Calculated properties

Crystal  Case  Theory  Remark  Reaction barrier from the adsorbed state [eV]  TS energy relative to separated reactants [eV]
methylated amorphous SiO2 (a model of SiOCH), with 2.8 Si-CH3 and 1.4 OH per nm²  reaction Hthd → thd* + H* (by O-H scission, opening one of the surface's Si-O bonds; Hthd = 2,2,6,6-tetramethyl-3,5-heptanedione (enol)), 1.45 nm² cell  optB88-vdW//r²SCAN+rVV10  r2SCAN+rVV10 missed its lab check on barriers; one patch of a glass that a learned potential made; the slab may have a lower form  1.75  0.39